First-principles data

## Cs₂AuTlI₆ (No. 123), at 4 GPa
LDA results
volume: 35.3 Å³/atom

## In₂GaYN₄ (No. 6), +2% uniaxial strain along [001]
PBEsol results
volume: 14.9 Å³/atom

## Al2TeSe (R3m)
PET-OMAD-S+D3(BJ) (machine-learned potential) results
volume: 25.9 Å³/atom

## CoNi₃GeSi₃ (No. 6), at 6 GPa
PBEsol results
volume: 11.7 Å³/atom

## Hf₅CuSn₃ (No. 193)
r2SCAN results
volume: 20.4 Å³/atom

## InGaN2 (R3m), +2.25% biaxial strain in the (0001) plane
PET-OMat-S (machine-learned potential) results
volume: 14.4 Å³/atom

## ScIn₂GaO₆ (No. 187)
rVV10 results
volume: 12.8 Å³/atom

## Hf3V3Al6C10 (P-3m1), -2.25% biaxial strain in the (0001) plane
PBEsol results
volume: 10.5 Å³/atom

## GaBP2 (P-3m1)
rVV10 results
remark: doubtful: it relaxed to a cell whose proportions differ from the given one's by over 8%
volume: 15.9 Å³/atom

## CuAu-ordered Ga₀.₅Al₀.₅N
MACE-MPA-0 (machine-learned potential) results
volume: 11.2 Å³/atom

## Cu4VO4 (I-4)
PBEsol results
volume: 11.0 Å³/atom

## ordered Si₀.₅Ge₀.₂₅Sn₀.₂₅ (No. 160), -2.4% biaxial strain in the (0001) plane
MACE-MPA-0 (machine-learned potential) results
volume: 23.6 Å³/atom